Simulation summary

H at the Σ3 (112)[1-10] symmetric tilt grain boundary (coherent twin) in bcc Mo, interstitial, 1.37 solute atoms per nm²; r²SCAN + Landauer transport (remark: this method missed its lab check on pure metals' clean boundaries; may not be converged); excess specific resistance relative to the clean boundary 0.007 fΩ m²; resistance-area product 0.661 fΩ m²; mean electron reflectivity 44.2 %; specific Landauer conductance (per unit area) 0.6696 ×10¹⁵ S/m²
W-decorated (11-24)[1-100] symmetric tilt grain boundary in hcp Ru, substituting for Ru, 3.1 solute atoms per nm²; LAK + Landauer transport (remark: the same calculation in r2SCAN missed its lab check on pure metals' clean boundaries; may not be converged); excess specific resistance relative to the clean boundary 0.017 fΩ m²; resistance-area product 0.766 fΩ m²; mean electron reflectivity 57.5 %; specific Landauer conductance (per unit area) 0.7509 ×10¹⁵ S/m²
Ti at the symmetric Σ11 (113)[1-10] tilt GB in face-centered cubic Cu, substituting for Cu, 1.18 solute atoms per nm²; r²SCAN + Landauer transport (remark: this method missed its lab check on pure metals' clean boundaries; may not be converged); excess specific resistance relative to the clean boundary 0.203 fΩ m²; resistance-area product 0.268 fΩ m²; mean electron reflectivity 23.3 %; specific Landauer conductance (per unit area) 0.8698 ×10¹⁵ S/m²